r2SCAN run on a-InGaZnO₄ model prepared by cooling at 3 K/ps, O atom (bonded to 1 In, 1 Ga and 1 Zn; 3.80 Å from the defect) at interstitial H (charge +1; as a hydroxyl; nearest metals Ga at 2.2 Å, Zn at 2.4 Å, Zn at 2.4 Å, Zn at 2.5 Å and In at 2.7 Å) (remark: not checked against measurements; a learned potential made the glass; without the cell's charged background, about 0.2 eV higher per unit of positive charge; with the core hole its sign may differ) finished: initial-state O 1s binding-energy shift (relative to its element's mean in the defect-free film) = 0.27 eV, initial-state O 1s binding-energy shift (relative to the same atom without the defect) = 0.08 eV
PBEsol ΔSCF on r2SCAN+rVV10 geometries run on bare CoSi₂(111) slab whose topmost trilayer is Si–Co–Si, surface Co atom (bonded to 5 Si, and to O of the adsorbate; 0.5 Å below the adsorbate-free surface's top heavy atom) beside reacted RuO4 (split into O3Ru (on Co and Si) and O (on Co and Si)), coverage 0.91 per nm² (remark: its lab check passed, but had no case like this; its calibration, in a metal, may not carry over; other products may be lower) finished: core-level Co 2p3/2 binding energy (from the Fermi level, calibrated to one measured line) = 778.25 eV
HSE06 run on HfSiO4 [I41/amd], P on Si's site next to a vacancy of Si, charge 0, spin 1/2, about C1 symmetry, nucleus: P with 4 O at 1.54 to 1.55 Å, part of the defect, 4.4 Å from the atom with the most spin finished: net spin on the atom (in its Voronoi cell) = 0.000 electrons
r2SCAN+rVV10 run on amorphous Si₂N₂O terminated with 1.7 NH₂, 3.4 OH and 3.4 NH groups per nm², etch step (*NH)2(*O)SiF + HCl(g) → (*NH)(*O)SiClF + *NH2 (HCl breaking the Si-N back bond), at the Si that starts bonded to F at 1.59, O at 1.64, N at 1.69 and N at 1.71 Å, whose 1.71 Å bond breaks, 1.18 nm² cell (remark: this method missed its lab check on barriers; a higher saddle may lie on the way; its edge-sharing tetrahedra may be unusually reactive; one patch of a glass that a learned potential made; one site of one small amorphous model; the saddle covers only a later part of the step; the surface is metastable, as it has a lower form) finished: transition-state energy (relative to the separated reactants) = 0.13 eV
harmonic transition-state theory on RPBE//rev-vdW-DF2 run on dissociation of Ru(cyclo[C(CHCH₃)CHCHCHCHCH])(CHD)* into Ru(CHD)* and cyclo[C(CHCH₃)CHCHCHCHCH]* on the Ru(0001) surface, chd: 1,3-cyclohexadiene (remark: an adsorbate's ring lies on the surface, and has nearly left its metal; the barrier may be too low, as DFT didn't follow the whole path) finished: log10 of the forward rate constant in s⁻¹ (200 °C) = 8.6, log10 of the forward rate constant in s⁻¹ (300 °C) = 9.3, log10 of the forward rate constant in s⁻¹ (400 °C) = 9.8
LAK on r2SCAN geometries run on amorphous InGaO_x (In/Ga = 1/2), O atom (bonded to 1 In and 2 Ga at 1.87 to 2.19 Å), defect-free, quenched sample 6 (remark: such values missed their lab check; a learned potential made the glass) finished: quadrupole coupling C_Q of ¹⁷O = 4.75 MHz
r2SCAN on HSE06 geometries run on monoclinic ZrO₂, Nb_Zr–Sr_Zr, charge 0, spin 1/2, about C1 symmetry, nucleus: Sr with 7 O at 2.34 to 2.47 Å, part of the defect, 2.38 Å from the atom with the most spin (remark: this charge is never the stable one; the sign means little, as η is near 1) finished: quadrupole coupling eQVzz/h of ⁸⁷Sr = -65.4 MHz
PBEsol run on a-SiO₂ with 4.1 surface OH sites per nm², band of the O-H stretch of hydrogen-bonded OH bonded to Si (one mode per cell) at the reacting site after the step O-H* + (O)2Hf(C5H5)(NMe2)* → (O)3Hf(C5H5)* + HNMe2 (earlier: HfCp(NMe2)3 binds at O-H and loses NMe2 as HNMe2, then the grafted group loses NMe2 as HNMe2 to another O-H), 1.5 nm² cell (remark: one small patch, and a learned potential made the glass; the product may have lower forms) finished: mean length of the stretching bonds = 0.984 Å